{"compound": "tetragonal intermetallic Th2Tl", "space_group": "I4/mcm", "system": "(332)-oriented surface", "method": "DFT (PBEsol)", "electron work function [eV]": 3.61}
{"compound": "orthorhombic Sc3P2S", "space_group": "Immm", "system": "(010)-oriented surface", "method": "DFT (r2SCAN)", "electron work function [eV]": 3.36}
{"compound": "alpha-Hf", "system": "(10-12)-oriented surface", "method": "DFT (r2SCAN)", "electron work function [eV]": 3.65, "expt.": "Hf (P63/mmc): work function = 3.6 eV (Richardson value, thermionic emission)"}
{"compound": "BaPt3Au2", "space_group": "P6/mmm", "system": "(21-30) surface", "method": "DFT (r2SCAN)", "electron work function [eV]": 3.73}
{"compound": "monoclinic Hf6C5N", "space_group": "C2/m", "system": "(131)-oriented surface", "method": "DFT (PBEsol)", "electron work function [eV]": 3.67}
{"compound": "rhombohedral thorium hafnium nitride ThHfN2", "space_group": "R-3m", "system": "(0001)-oriented surface", "method": "DFT (r2SCAN)", "electron work function [eV]": 3.14}
{"compound": "monoclinic strontium yttrium oxide Sr5YO6", "space_group": "C2/m", "system": "(001)-oriented surface", "method": "DFT (r2SCAN)", "electron work function [eV]": 2.99}
{"compound": "Hf4TiN4", "space_group": "I4/m", "system": "(001) surface", "method": "DFT (r2SCAN)", "electron work function [eV]": 2.82}
{"compound": "cubic intermetallic ScNi", "space_group": "Pm-3m", "system": "(111)-oriented surface, no spin", "method": "DFT (PBEsol)", "electron work function [eV]": 3.36}
{"compound": "tetragonal hafnium silicide Hf3Si", "space_group": "P42/n", "system": "(111)-oriented surface", "method": "r2SCAN+rVV10", "electron work function [eV]": 4.03}
{"compound": "tetragonal intermetallic Sc2Au2Sn", "space_group": "P4/mbm", "system": "(201)-oriented surface", "method": "r2SCAN+rVV10", "electron work function [eV]": 3.75}
{"compound": "monoclinic Zr8C3N2", "space_group": "C2/m", "system": "(110)-oriented surface", "method": "DFT (r2SCAN)", "electron work function [eV]": 3.17}
{"compound": "CaLaIr4Ga4", "space_group": "P4/mmm", "system": "(001) surface", "method": "DFT (r2SCAN)", "electron work function [eV]": 2.66}
{"compound": "orthorhombic PdGe", "system": "(111)-oriented surface", "method": "DFT (PBEsol)", "electron work function [eV]": 4.67}
{"compound": "orthorhombic intermetallic ScPdZn", "space_group": "Cmcm", "system": "(011)-oriented surface", "method": "DFT (r2SCAN)", "electron work function [eV]": 3.62}
{"compound": "tetragonal ordered W0.4Mo0.6", "space_group": "I4/mmm", "system": "(105)-oriented surface", "method": "DFT (r2SCAN)", "electron work function [eV]": 4.68}